Q: What does revTPSS give for an ultrathin sheet of MoWO6 (uniaxially strained by +1.5% along a shortest lattice vector)?
A: The mean electron mass is 0.50 electron masses.

Q: What does PBE give for monoclinic B4N3P in Cm?
A: The mean electron mass is 0.45 electron masses.

Task: estimate the PBE result for Si2N2O in Cmc21 (+2.4% biaxial strain in the (010) plane, other dimensions held).
Answer: mean electron mass 0.45 electron masses

Task: estimate the PBE result for 4H-Si in P63/mmc.
Answer: mean electron mass 0.31 electron masses
Measurements on Si (phase not stated) find an electron mass of 0.19 m_e (lowest value of the anisotropic mass).

Q: What does PBEsol give for Li2MnO2F in Cc (+1% biaxial strain in the (001) plane) (remark: doubtful: the gap is so narrow that the bands may be inverted)?
A: The mean electron mass is 0.61 electron masses.

Q: What does AM05 give for rhombohedral Li2PBiO6 in R3?
A: The mean electron mass is 0.54 electron masses.

Q: What does PBE give for Ta3N5 in Cmcm (-3.6% biaxial strain in the (001) plane)?
A: The mean electron mass is 0.35 electron masses.

Task: estimate the PBEsol result for rhombohedral Al2BiLaO6 in R32.
Answer: mean electron mass 0.32 electron masses

Task: estimate the PBEsol result for Mg2SiO4 in P-3m1 (-1% uniaxial strain along [0001]).
Answer: mean electron mass 0.41 electron masses

Q: What does PBEsol give for monoclinic Al2GaScO6 in Cm (with the lattice vectors of LuGaAl2O6)?
A: The mean electron mass is 0.37 electron masses.

Task: estimate the PBE result for tetragonal ScInN2 in P4/mmm.
Answer: mean electron mass 0.09 electron masses

Task: estimate the PBE result for cubic BaSnO3 in Pm-3m (-0.5% uniaxial strain along [001]).
Answer: mean electron mass 0.12 electron masses
Experiment gives BaSnO3 (cubic perovskite, Pm-3m) an electron mass of 0.36 m_e (film, 7.6e+20 carriers per cm³, degenerate n-type).

Q: What does PBE give for In2GaAlO6 in P-6m2 (+3% shear strain between [0001] and [11-20])?
A: The mean electron mass is 0.22 electron masses.

Task: estimate the revTPSS result for WSe3 in P4/ncc.
Answer: mean electron mass 0.40 electron masses

Task: estimate the PBE+D3 result for monoclinic Zn5HgS4Se2 in Cm.
Answer: mean electron mass 0.13 electron masses

Task: estimate the PBEsol result for monoclinic ZrHfY2O7 in Cm.
Answer: mean electron mass 0.49 electron masses

Task: estimate the r2SCAN+D3(BJ) result for tetragonal LiBGeO4 in I-4 (+2.4% equibiaxial strain in (001)).
Answer: mean electron mass 0.58 electron masses

Task: estimate the PBEsol result for 2H-SiC in P63mc (shear strain of +1.5% between the [1-100] and [0001] directions).
Answer: mean electron mass 0.35 electron masses
Experimentally, unstrained SiC (phase not stated) has an electron mass of 0.6 m_e (mean value).

Task: estimate the PBE result for rhombohedral GaS in R3m (+1.2% [0001] uniaxial strain).
Answer: mean electron mass 0.44 electron masses

Task: estimate the mBJ result for orthorhombic SnSr2S4 in Ama2.
Answer: mean electron mass 0.93 electron masses

Task: estimate the WC result for tetragonal Ti2ZrBa3O9 in P4/mmm (-1.2% equibiaxial strain in (001)).
Answer: mean electron mass 0.60 electron masses

Q: What does LDA give for langasite-type Ba3Ga3Si2NbO14?
A: The mean electron mass is 0.92 electron masses.

Q: What does PBE give for orthorhombic Ge2O3 in Cmcm?
A: The mean electron mass is 0.83 electron masses.

Q: What does GFN1-xTB (tight binding) give for SiGe in P21/m (+1% biaxial strain in the (001) plane) (remark: doubtful: the gap is so narrow that the bands may be inverted)?
A: The mean electron mass is 0.20 electron masses.

Task: estimate the LDA result for trigonal Zn2CdMgO4 in P3m1 (-0.5% equibiaxial strain in (0001)).
Answer: mean electron mass 0.11 electron masses

Q: What does PBE give for orthorhombic ZrAl2SrO6 in Imm2 (at p = 3 GPa)?
A: The mean electron mass is 1.22 electron masses.

Task: estimate the PBEsol result for monoclinic SnMg4SiO8 in C2/m.
Answer: mean electron mass 0.33 electron masses

Task: estimate the PBE result for monoclinic GeSi3 in P2/m (-1% [100] uniaxial strain) (remark: doubtful: the gap is so narrow that the bands may be inverted).
Answer: mean electron mass 0.27 electron masses

Q: What does r2SCAN+D3(BJ) give for InAlN2 in P3m1?
A: The mean electron mass is 0.18 electron masses.

Task: estimate the WC result for cubic Ca2KRbF6 in Fm-3m.
Answer: mean electron mass 0.52 electron masses

Q: What does PBE give for rock-salt CaS in Fm-3m (+1.5% biaxial strain in the (001) plane, other dimensions held) (remark: doubtful)?
A: The mean electron mass is 0.45 electron masses.

Q: What does AM05 give for rhombohedral Mg2Ge2N3Cl3 in R3?
A: The mean electron mass is 0.40 electron masses.